Calculated properties

rev-vdW-DF2 run on clean α-Al2O3(1-102) surface, ordered monolayer of the sulfonic acid C12H26O3S (R-SO3H → RSO3* + H*, R = dodecyl, H* on a surface anion) (remark: this kind of calculation missed its lab check) finished: surface coverage giving the lowest energy per molecule, out of 2.74 and 4.11 = 4.11 molecules/nm²
r²SCAN+rVV10 on rev-vdW-DF2 geometries run on bare GaN(10-10), ordered monolayer of the thiol C7H8S (R-SH → RS* + H*, R = benzyl, H* on a surface anion) (remark: this kind of calculation missed its lab check) finished: surface coverage that minimizes the energy per molecule (out of 2.43, 3.04 and 4.06) = 2.43 molecules/nm²
r²SCAN+rVV10 on rev-vdW-DF2 geometries run on clean cobalt (0001) surface, ordered monolayer of the carboxylic acid C13H10O2 (R-COOH → RCOO* + ½ H2, R = biphenyl-4-yl) (remark: this kind of calculation missed its lab check) finished: surface coverage that minimizes the energy per molecule (out of 3.17, 3.81 and 4.76) = 4.76 molecules/nm²
r²SCAN+rVV10 on rev-vdW-DF2 geometries run on clean palladium (111) surface, ordered monolayer of the carboxylic acid C9H18O2 (R-COOH → RCOO* + ½ H2, R = octyl) (remark: this kind of calculation missed its lab check; r2SCAN+rVV10's magnetism here may be an artefact) finished: surface coverage that minimizes the energy per molecule (out of 3.81, 4.36 and 5.09) = 3.81 molecules/nm²
BEEF-vdW on rev-vdW-DF2 geometries run on adsorbate-free rutile-type GeO2(110), ordered monolayer of the phosphonic acid C8H19O3P (R-PO(OH)2 → RPO3H* + H*, R = octyl, H* on a surface anion) (remark: this kind of calculation missed its lab check; sensitive to the slab's thickness; at one density or more, not every molecule is bonded to the surface; at one density or more, a proton has passed between the heads, so the equation gives their average form) finished: surface coverage that minimizes the energy per molecule (out of 2.8, 3.74 and 4.2) = 2.80 molecules/nm²
r²SCAN+rVV10 on rev-vdW-DF2 geometries run on bare tetragonal SrTiO3(001), TiO2-ended, ordered monolayer of the amine C10H6F17N (R-NH2 → RNH2*, R = 1H,1H,2H,2H-perfluorodecyl) (remark: this kind of calculation missed its lab check) finished: surface coverage that minimizes the energy per molecule (out of 1.65, 2.2 and 3.3) = 1.65 molecules/nm²
rev-vdW-DF2 run on clean rhodium (111) surface, ordered monolayer of the thiol C2H6S (R-SH → RS* + ½ H2, R = ethyl) (remark: this kind of calculation missed its lab check) finished: surface coverage that minimizes the energy per molecule (out of 4.02, 4.6 and 5.36) = 4.02 molecules/nm²
optB88-vdW on rev-vdW-DF2 geometries run on bare monoclinic HfO2(001), ordered monolayer of the carboxylic acid C13H23F3O2 (R-COOH → RCOO* + H*, R = 12,12,12-trifluorododecyl, H* on a surface anion) (remark: this kind of calculation missed its lab check; at one density or more, includes a rearrangement of the surface) finished: surface coverage giving the lowest energy per molecule, out of 2.53 and 3.79 = 2.53 molecules/nm²
BEEF-vdW on rev-vdW-DF2 geometries run on clean tantalum (110) surface, ordered monolayer of the carboxylic acid C5H10O2 (R-COOH → RCOO* + ½ H2, R = butyl) (remark: this kind of calculation missed its lab check; at one density or more, a carboxylate has bent over, and binds through its carbon too) finished: surface coverage that minimizes the energy per molecule (out of 3.72, 4.35 and 5.21) = 3.72 molecules/nm²
r²SCAN+rVV10 on rev-vdW-DF2 geometries run on unpassivated (10-10) face of wurtzite ZnO, ordered monolayer of the sulfonic acid C6H6O3S (R-SO3H → RSO3* + H*, R = phenyl, H* on a surface anion) (remark: this kind of calculation missed its lab check) finished: surface coverage that minimizes the energy per molecule (out of 2.39, 2.98 and 3.98) = 2.39 molecules/nm²
rev-vdW-DF2 run on bare TiC(100), ordered monolayer of the thiol C6H6S (R-SH → RS* + ½ H2, R = phenyl) (remark: this kind of calculation missed its lab check) finished: surface coverage that minimizes the energy per molecule (out of 3.06, 3.57 and 4.29) = 3.06 molecules/nm²